Computed values

An In atom (bonded to 6 O; 3.85 Å from the defect) at an O vacancy holding one H (charge -1; as H on metal; the missing O was bonded to 2 Ga and 1 Zn; nearest metals Zn at 1.7 Å, Ga at 1.8 Å, Ga at 2.6 Å, Zn at 2.9 Å and In at 3.2 Å) in non-crystalline In–Ga–Zn oxide with [In]:[Ga]:[Zn] = 2:1:2 was studied in LAK on r²SCAN geometries (remark: such values missed their lab check, which had only other elements; a learned potential made the glass; it may ionize in a larger cell; metals trap two of the electrons, and in HSE06 such forms are almost never as stable as charge +1; includes a lasting rearrangement of the glass), where its C_Q(¹¹⁵In) equals -140 MHz. Within LC-ωPBE-D3(BJ)/SMD//B3LYP-D4, the aqueous cleavage of the Hf-N bond of Hf(OH)3-NHHf(OH)3 (a cluster model of the oxidised surface of a nitride of Hf) by water (3 further explicit waters, in pure water, hydrolysis) (remark: this method missed its lab check; the metal has fewer neighbors than in many solids, so may react far more easily than its film; the metal may hold too few waters; ωB97M-V's barriers on metals are below measured ones; forms with a further bridge, which can be much lower, were left out) is found to have a Gibbs free energy of activation ΔG‡ at 25 °C for the greatest climb from the reactants or any previously reached minimum of 51.1 kJ mol⁻¹ and a log₁₀(k_TST/s⁻¹) per bond (pure H₂O, 25 °C) of 3.8. Within rev-vdW-DF2, the reaction Ni(Me-amd)2* → Ni(Me-amd)* + Me-amd* on Ni/Si-terminated NiSi(111) (Me-amd: N,N'-dimethylacetamidinate) is found to have a nickel-nitrogen distance in the activated complex (bond being broken) of 2.19 Å, a TS imaginary mode frequency with a frozen slab (absolute value) of 52 cm-1, a net Bader charge of the adsorbate at the transition state of -1.50 e and a zero-point energy correction to the forward activation energy of -0.03 eV. the SiHCl3···SiH2 reactant complex on the gas-phase insertion pathway to SiH2ClSiHCl2 (singlet) was studied in ωB97M-V//ωB97X-D3(BJ) (remark: not checked against measurements), where its enthalpy at 298 K with respect to the infinitely separated reactants equals -29.1 kJ mol⁻¹.